[DFT (PBE)] hexagonal Nb₂V₂MnC₃ (P6₃/mmc, No. 194): magnetic moment per atom = 0.36 Bohr magnetons per atom
[DFT (PBE)] monoclinic Li₄CuFeO₄ (P2/m, No. 10): magnetic moment per atom = 0.30 Bohr magnetons per atom
[DFT (PBEsol)] orthorhombic Co₃Al₂GeO₈ (Imm2, No. 44): magnetic moment per atom = 0.11 Bohr magnetons per atom
[DFT-LDA] trigonal VSnS₂Se₂ (P3m1, No. 156), +1.6% biaxial strain in the (0001) plane, other dimensions held: magnetic moment per atom = 0.17 Bohr magnetons per atom
[LAK] monoclinic Fe₄Co₂PtNi (C2/m, No. 12): magnetic moment per atom = 2.03 Bohr magnetons per atom
[DFT (PBE)] Fe3Co2Mn (P4/mmm), -2% biaxial strain in the (001) plane: magnetic moment per atom = 2.01 Bohr magnetons per atom
[r²SCAN+D3(BJ)] trigonal TaMo₃S₅Se₃ (P3m1, No. 156), +2% biaxial strain in the (0001) plane (remark: doubtful): magnetic moment per atom = 0.06 Bohr magnetons per atom
[DFT (PBEsol)] monoclinic Ru₃CoNi₄ (P2/m, No. 10): magnetic moment per atom = 0.34 Bohr magnetons per atom
[DFT (PBE)] hexagonal CsCrCl₃ (P6₃/mmc, No. 194), on the lattice of CsCuCl3: magnetic moment per atom = 0.80 Bohr magnetons per atom
[DFT (r2SCAN)] Fe2Co5 (I4/mmm), -1% biaxial strain in the (001) plane: magnetic moment per atom = 2.07 Bohr magnetons per atom
[DFT (r2SCAN)] MnGeS2 (C2/m), -0.5% biaxial strain in the (001) plane: magnetic moment per atom = 0.00 Bohr magnetons per atom
[DFT (r2SCAN)] orthorhombic CoCrO₄ (Cmcm, No. 63): magnetic moment per atom = 0.36 Bohr magnetons per atom
[revPBE] orthorhombic MnNiCl₄ (Cmmm, No. 65): magnetic moment per atom = 0.50 Bohr magnetons per atom
[r²SCAN+rVV10] rhombohedral ReAg₂Cl₆ (R3̄, No. 148) (remark: not the ground state): magnetic moment per atom = 0.33 Bohr magnetons per atom
[SCAN] Fe2CoNi (I-4m2): magnetic moment per atom = 1.98 Bohr magnetons per atom
[DFT-LDA] tetragonal Sr₂RuTaO₆ (P4/mmm, No. 123), +1.5% uniaxial strain along [110]: magnetic moment per atom = 0.08 Bohr magnetons per atom